Simulation summary

crystal, case, theory, remark, short lattice constant of the pseudocubic cell [Å], intermediate edge length of the pseudocubic cell [Å], pseudocubic long-axis length [Å]
"monoclinic (P21/c) HfO2 with La on 3.12% of the cation sites, Y on 3.12% of the cation sites and compensating vacancies on 1.56% of the O sites", "stress-free, one quasi-random Hf30LaYO63 cell", r2SCAN+rVV10, not checked against measurements, 5.111, 5.210, 5.278